## bare non-crystalline Al₂O₃, surface Al atom (bonded to 3 O, and to C of the adsorbate; level with the adsorbate-free surface's top heavy atom) beside intact adsorbed InMe3, adsorbed at an areal density of 0.90/nm²
HSE06 ΔSCF on r2SCAN+rVV10 geometries results
remark: its lab check passed, but had no case like this; one small patch, and a learned potential made the glass; partly dissociated, with a bond stretched by over 18%; at best metastable, as a reacted form is lower
Al 2p3/2 core-level shift with respect to the substrate line: -1.23 eV